First-principles data

| Compound | System | Functional | Remark | Standard deviation σ of the entire In, Ga and H hyperfine pattern in ESR [mT] | Square root of the second central moment of the full EPR spectrum due to In, Ga and H hyperfine interactions without the nucleus contributing most [mT] | Normalized participation ratio of the spin density (~170-atom cell) |
|---|---|---|---|---|---|---|
| a-InGaZnO4 obtained at a quenching rate of 270 K ps⁻¹ | O vacancy holding one H (charge 0; as H on metal; the missing O was bonded to 1 In, 1 Ga and 1 Zn; nearest metals Zn at 1.4 Å, Ga at 2.0 Å, In at 3.0 Å, In at 3.2 Å and Ga at 3.3 Å) | LAK on r2SCAN geometries | not checked against measurements; a learned potential made the glass; it may ionize in a larger cell; this form is never the stable one in HSE06 | 353.7 | 132.4 | 0.049 |